Simulation summary

NiPdPt (Cmcm) | HSE06 | calculated band gap: 0.0 eV
BaAg2HfS4 (I222, #23) | HSE06 | calculated band gap: 1.8 eV
CuInHfSeS2 (Cmcm) | r2SCAN | calculated band gap: 0.8 eV
Ga2GePo (I-42d, #122) | HSE06 | calculated band gap: 0.2 eV
glaserite-type K3YV2O8 | HSE06 | calculated band gap: 5.0 eV
RbTl2SF (P2_1/m, #11) | r²SCAN+rVV10 | calculated band gap: 1.6 eV
FrGeCl3 (R3m) | HSE06 | calculated band gap: 2.6 eV
CuAuIn (Imma) | r2SCAN | calculated band gap: 0.0 eV
HfS2 (P6_3/mmc, #194) | GW (G0W0@r²SCAN) | calculated band gap: 2.3 eV [measured: HfS2 (P-3m1): band gap 1.96 eV (n-type)]
BaCa4Au2 (P2_1/m, #11) | r2SCAN | calculated band gap: 0.0 eV
CeTiO4 (P2/c, #13) | r2SCAN | calculated band gap: 1.9 eV
KInSi2O6 (C2/c, #15) | HSE06 | calculated band gap: 5.5 eV
K4RhO5 (I4, #79) | r2SCAN | calculated band gap: 1.1 eV
Ta2NbRh (P4/mmm, #123) | r2SCAN | calculated band gap: 0.0 eV
CaWF5 (P21/c) | r²SCAN+U | calculated band gap: 3.3 eV
TlPd2S3 (P-3m1) | HSE06 | calculated band gap: 1.1 eV